Simulation summary

compound; space group; functional; result
PtFe8Ti3; No. 156; DFT (r2SCAN); "Ti 3d PDOS at EF (states/eV/Ti atom) 0.79; Fe 3d PDOS at EF (states/eV/Fe atom) 0.59; Pt 5d PDOS at EF (states/eV/Pt atom) 0.44"
CaNiCu; Cm; DFT (r2SCAN); "imaginary part of the dielectric constant due to interband transitions at 3 eV 8.6; imaginary part of the dielectric constant due to interband transitions at 5 eV 4.4"
Ca2Mg5P3N2; I4/mmm; DFT (r2SCAN); "R at λ = 450 nm 24 %; R at λ = 550 nm 18 %; R at λ = 633 nm 13 %; R at λ = 650 nm 12 %"
Ba2PO4Br; No. 14; DFT (r2SCAN); "dNN(P–O) 1.53 angstrom; dNN(Ba–O) 2.64 angstrom; dNN(Ba–Br) 3.42 angstrom"